DFT results

PBEsol ΔSCF on r2SCAN+rVV10 geometries predicts that a Sb atom (in C4H10O2Sb; bonded to 2 O, and to Si of the surface) of the adsorbed product of the step Si-H* + Sb(OEt)3 → Si-Sb(OEt)2* + EtOH on H-terminated Si(100)-(2×1) (one H per dimer atom) (coverage 0.85 per nm²) (remark: not checked against measurements; the product may have lower forms; less sure, as electrons probably drifted into a level that the hole pulls down) has a core-level Sb 3d5/2 binding-energy shift (relative to Sb bonded to 3 O in gaseous Sb(OEt)3) of -1.96 eV.